First-principles data

F-substituted O site in an a-HfO₂ stack with TiN(001) electrodes on both sides and 5.2 more O per square nanometre, 5.2 Å from the electrode's outer plane at interface 1, in the amorphous HfO2, at a site bonded to 3 Hf, 8.6×10¹³ per cm² by HSE06 (remark: one site in one model) → defect charge state q at the Fermi level of the electrode 1 e, electron transfer to the electrode from the defect (QTAIM/Bader), number of electrons 0.47, F–Hf bond length, the shortest bond of the F atom 2.14 Å, atoms-in-molecules (AIM) net charge on the fluorine atom -0.82 e
adsorbed layer of Br atoms on Si-terminated tetragonal MoSi₂(112), 1.24 nm² cell by optB88-vdW//rev-vdW-DF2 (remark: not checked against measurements) → mean reaction energy per adsorbate for forming the adlayer from Br₂(g), at 0.8 nm⁻² -2.04 eV, mean reaction energy per adsorbate for forming the adlayer from Br₂(g), at 3.2 nm⁻² -1.96 eV, mean reaction energy per adsorbate for forming the adlayer from Br₂(g), at 4.8 nm⁻² -1.90 eV
amorphous In-Ga-Zn-O (In:Ga:Zn = 3:1:2), O atom (neighbours Zn at 2.02 Å (which has 4 O), In at 2.15 Å (5 O), In at 2.17 Å (6 O), Zn at 2.23 Å (5 O); 3.23 Å from the defect) at an O vacancy holding one H (charge +1; as H on metal; the missing O was bonded to 2 In and 2 Zn; nearest metals Zn at 1.8 Å, In at 2.1 Å, In at 2.5 Å, Zn at 2.6 Å and In at 3.1 Å) by LAK on r²SCAN geometries (remark: such values missed their lab check; a learned potential made the glass) → ¹⁷O quadrupole coupling constant (C_Q) 3.66 MHz, η_Q 0.30
O substituting for one Ni atom at a depth of 1.4 Å in Al-terminated NiAl(100), O relaxes off the site by BEEF-vdW on rescaled rev-vdW-DF2 geometries (remark: the same calculation in rev-vdW-DF2 missed its lab check on pure metals; the clean slab may be magnetic) → substitutional defect formation energy E_f (μ_O from gas-phase H₂O minus H₂, μ_Ni from the ferromagnetic elemental solid) -0.93 eV
asymmetric 73° grain boundary (1 0 -1)/(2 -1 -9) in D023 Al3Zr by RPBE (remark: not checked against measurements) → grain boundary energy 1.04 J m⁻²
clean Cu(111) surface, reaction Ta(NMe2)5 → C10H29N5Ta* + H* (by C-H scission; Ta(NMe2)5 = pentakis(dimethylamido)tantalum) at a full inhibitor layer of butanethiol (bound by BuSH → C4H9S* + ½ H2; 6.1 per nm²), less one molecule per cell,, 1.48 nm² cell, gas at 10 Pa by transition-state theory on optB88-vdW//r²SCAN+rVV10 (remark: not checked against measurements; a surface atom is drawn up, over an unknown barrier; from a constrained structure, not a true saddle; with estimated vibrations) → log10(k/s⁻¹) from the adsorbed state at 250 °C -14.4
LaAu (Cmcm), r2SCAN structure, axes a < c < b by HSE06 → ρ₀λ product along a (constant mean free path approximation) 15.8 ×10⁻¹⁶ Ω m², resistivity–mean free path product for transport along b, constant-λ approximation 18.1 ×10⁻¹⁶ Ω m², ρ₀λ product along c (constant mean free path approximation) 19.9 ×10⁻¹⁶ Ω m², constant-mean-free-path ρλ (harmonic mean over the three principal axes) 17.8 ×10⁻¹⁶ Ω m²
amorphous In-Ga-O (In:Ga = 1:2) containing one interstitial O₂ molecule, at a site beside a void where it rests at charge 0 as a triplet O2 molecule, with O bonded to no metal, and O bonded to no metal by HISS (remark: a learned potential made the glass; not checked against measurements, and a related check on crystals missed; one site in one model; includes a lasting rearrangement of the glass) → (0/2-) defect level below the bottom of the conduction band 1.08 eV, (0/1-) defect level below the bottom of the conduction band 0.89 eV, (1-/2-) defect level below the bottom of the conduction band 1.26 eV
amorphous In-Ga oxide (In:Ga = 1:1), Ga atom (bonded to 4 O; 3.51 Å from the defect) at an O vacancy holding one H (charge -1; as H on metal; the missing O was bonded to 2 In and 1 Ga; nearest metals Ga at 1.7 Å, In at 2.3 Å, In at 2.4 Å, Ga at 3.1 Å and In at 3.2 Å) by r2SCAN (remark: such values missed their lab check; a learned potential made the glass; metals trap two of the electrons, and in HSE06 such forms are almost never as stable as charge +1) → quadrupole interaction constant C_Q of the ⁷¹Ga nucleus -19.1 MHz, η_Q 0.88
the reactant complex of the gas-phase abstraction Ga(C2H5)3 + H → Ga(C2H4)(C2H5)2 + H2, doublet by ωB97X-D3(BJ) → C-H internuclear distance for the bond broken in going from reactants to products 1.10 Å, Mayer bond order of the C–H bond broken in the reaction 0.97, H–H distance (bond formed in the reaction) 3.17 Å, Mayer bond index for the H-H bond formed by the reaction 0.00
2H-AlN, Ge_Al by HSE06 → closest germanium–nitrogen distance, charge state +1 1.86 Å, Ge dopant offset from the lattice site at q = +1 0.01 Å, closest germanium–nitrogen distance, charge state -1 2.00 Å, Ge dopant offset from the lattice site at q = -1 0.04 Å
the gas-phase dissociative ionization e⁻ + SnCl3(OAc) → SnCl3⁺ + OAc + 2 e⁻ by r²SCAN-D4//ωB97X-D3(BJ) (remark: not checked against measurements) → thermodynamic threshold energy at 0 K 12.03 eV